Calculated properties

LAK predicts that ordered BaSbAs1.5P0.5 (space group No. 1) (remark: doubtful: it includes the strain energy of another functional's geometry) has an energy of mixing from BaSbAs2 and BaSbP2 in the C2/m structure of 6.756 meV/atom.